When NaLi2Nb3Rh3In3 (Imm2) is calculated with r2SCAN+SOC (remark: doubtful), the m_e* is 0.27 mₑ.

When MgZnGaPN4 (Pc) is calculated with DFT-PBEsol, the polycrystalline longitudinal sound velocity is 7.990 km/s, the polycrystalline transverse sound velocity is 4.439 km/s and the elastic Debye temperature θ_D is 666.3 K.

We ran hybrid DFT (HSE06) on a (100) film of La2Ru2Ga2C (about 13 Å thick (on the ordered crystal's own axes), with In for the outermost Ga) and found that its near-Fermi-level density of states (DOS, window half-width ≈ 0.2 eV) is 0.451 states/eV per atom.

We ran hybrid DFT (HSE06) on Ca4PBr5(010) (C2/m) (4.2 Å film) and found that its surface energy per unit area is 0.37 J m-2.

When Mn6FeCo5 (Immm) is calculated with PET-OMat-S (machine-learned potential), the modulus of rigidity (Hill average) is 95.80 GPa, the polycrystalline Young's modulus (Hill) is 237.8 GPa, the polycrystalline Poisson's ratio ν (Hill average) is 0.241, the polycrystalline longitudinal sound velocity is 5.857 km/s, the polycrystalline transverse sound velocity is 3.420 km/s and the elastic Debye temperature θ_D is 500.4 K.

When O substituting for N in Y4N3 (Pm-3m) (1 in 24) is calculated with DFT (r2SCAN) (remark: doubtful), the near-Fermi-level density of states (DOS, window half-width ≈ 0.4 eV) is 0.347 states/eV per atom.

When V2Sn (I4/mmm) is calculated with DFT (r2SCAN), the atomic volume is 15.7 Å³ per atom.

When the neutral O vacancy (V(O)) (site 2 of 3) in KCrC4H4O10 (C2/m) (40-atom cell) is calculated with hybrid DFT (HSE06), the mean outward displacement of first-shell atoms from the defect site is -0.604 Å and the greatest distance moved by any host atom is 1.040 Å.

We ran DFT-PBEsol on Ir at the Nb position (Ir(Nb)) (6-fold site) in Ba5Nb4O15 (P-3m1) (1 in 4) and found that its total spin moment m_s of the cell is 2 μ_B and its largest on-site spin moment is 0.851 μ_B.

We ran DFT-PBEsol on Ba2CaRuFe2O9 (P-3m1) and found that its compression modulus is 164 GPa.

When LiScAuAl (F-43m) is calculated with PET-OMat-S (machine-learned potential), the compression modulus is 92 GPa.

When Heusler MnRu2Ga (Fm-3m) is calculated with DFT-PBEsol (remark: not the ground state), the atomic volume is 12.9 Å³ per atom.

When TlCoBiCl6 (P312) is calculated with hybrid DFT (HSE06), the largest on-site spin moment is 2.736 μ_B.

We ran DFT-PBEsol on SbGaS2Te (Cc) (remark: without LO-TO splitting) and found that its highest phonon wavenumber at q = 0 (without LO–TO splitting) is 356 cm-1.

When Pb substituting for Ti in ScHf2Zr4Ti (P4/mmm) (1 in 4) is calculated with MACE-MPA-0 (machine-learned potential), the ΔE_sub is -0.68 eV.

When W2CoNi(010) (C2/m) (5.5 Å film) is calculated with DFT-PBEsol, the total magnetic moment per atom is 0.15 μB per atom.